- FeCo(010) slab (space group #11), t_film = 8.0 Å: GGA-PBE DOS within ~0.2 eV of E_F 0.938 states/eV per atom, spin polarization P close to the Fermi level -69.17 %, largest atomic spin magnetic moment 2.814 μB
- W6Mo (space group R-3), (11-20) surface, 17.9 Å film: GGA-PBE DOS within ~0.2 eV of E_F 0.611 states/eV per atom
- NiCoB (space group #46): DFT-LDA DOS within ~0.2 eV of E_F 1.054 states/eV per atom, spin polarization P close to the Fermi level -15.75 %, largest atomic spin magnetic moment 0.157 μB
- WNbS4 (space group #8), two-dimensional structure, layer number N = 1: DFT-LDA DOS within ~0.2 eV of E_F 0.485 states/eV per atom
- NiAl3 (space group C2/m), (010) surface, 8.3 Å film: rev-vdW-DF2 DOS within ~0.2 eV of E_F 0.409 states/eV per atom
- molybdenum phosphide(11-20) slab (space group #187), t_film = 6.4 Å: GGA-PBEsol DOS within ~0.2 eV of E_F 0.750 states/eV per atom
- RuB2-type osmium diboride(100) slab, t_film = 5.7 Å: GGA-PBEsol DOS within ~0.2 eV of E_F 0.338 states/eV per atom
- ordered Hf0.25Ti0.75(110) slab (space group #123), t_film = 10.6 Å: DFT-LDA DOS within ~0.2 eV of E_F 1.922 states/eV per atom
- CuAgO2(010) slab (space group #12), t_film = 7.1 Å: GGA-PBE DOS within ~0.2 eV of E_F 0.735 states/eV per atom
- ordered Ge0.5SiSn0.5C (space group #8): GGA-PBEsol DOS within ~0.2 eV of E_F 0.097 states/eV per atom
- SnNi(001) slab (space group #62), t_film = 8.7 Å: DFT-LDA DOS within ~0.2 eV of E_F 0.601 states/eV per atom
- CoAgAl (space group P3m1), (11-20) surface, 7.0 Å film: GGA-PBE DOS within ~0.2 eV of E_F 0.754 states/eV per atom, spin polarization P close to the Fermi level -33.66 %, largest atomic spin magnetic moment 1.547 μB
- ZrCo2Si2(100) slab (space group #139), t_film = 7.4 Å: rev-vdW-DF2 DOS within ~0.2 eV of E_F 1.020 states/eV per atom
- aluminum, (110) thin film, approximately 7 Å thick: GGA-PBEsol DOS within ~0.2 eV of E_F 0.400 states/eV per atom
- Sn6Ge3PbSi2(100) slab (space group #5), t_film = 13.3 Å: GGA-PBE DOS within ~0.2 eV of E_F 0.216 states/eV per atom
- Pt4InSb (space group C2/m): r2SCAN meta-GGA DOS within ~0.2 eV of E_F 0.374 states/eV per atom